First-principles data

| formula | case | method | remark | result |
|---|---|---|---|---|
| (101)-oriented α-cristobalite SiO2 with a single-silanol surface concentration of 4.9 × 10¹⁴ cm⁻² | O atom (in C2CoNO3; bonded to N; accepting an H bond from O) of the adsorbed product of the step Co(CO)3(NO) → Co(CO)2(NO)* + CO, coverage = 0.61/nm2 | r²SCAN+rVV10 | the product may have lower forms | O–N bond length 1.18 Å; accepted H-bond length (H···acceptor, O donor) 1.97 Å; vertical position with respect to the top non-H surface atom prior to adsorption 1.8 Å |
| GaN(10-10), with one NH2 on each top Ga and one H on each top N | O atom (bonded to N of the surface) of reacted O3 (split into H2NO (with NH2 from the slab, with no bond to the surface) and O2 (on Ga)), coverage 1.01 per nm² | r²SCAN+rVV10 | other products may be lower | distance from adsorbate O to the bonded surface N atom 1.29 Å; vertical position with respect to the top non-H surface atom prior to adsorption 1.1 Å |